{"compound": "monoclinic zirconium dioxide", "space_group": "P2_1/c, No. 14", "system": "point defect C_O, charge +1, spin 1/2, on the O site with 3 Zr at a mean 2.09 Å, about C1 symmetry, nucleus: Zr with 6 O at 2.05 to 2.30 Å and 1 C at 2.50 Å, 2.5 Å from the atom with the most spin", "method": "PBEsol on HSE06 geometries", "remark": "this charge is never the stable one", "quadrupolar coupling constant of ⁹¹Zr [MHz]": -30.3, "net unpaired spin inside the atomic Voronoi polyhedron [electrons]": 0.098}
{"compound": "ordered Hf0.5Zr0.5O2", "space_group": "Pc, No. 7", "system": "point defect N_i, polar orthorhombic phase, Hf and Zr in alternate (001) planes, charge -2, spin 1/2, about C1 symmetry, nucleus: Zr with 1 N at 2.11 Å and 7 O at 2.14 to 2.61 Å, 2.11 Å from the atom with the most spin", "method": "DD-PBE0 on HSE06 geometries", "remark": "this charge is never the stable one", "quadrupolar coupling constant of ⁹¹Zr [MHz]": 39.8, "net unpaired spin inside the atomic Voronoi polyhedron [electrons]": -0.004}